cubic perovskite KMgF3 by DFT-HSE06 -> calculated bandgap 9.7 eV
Ba2MnS3 [#62] by DFT-HSE06 -> calculated bandgap 2.8 eV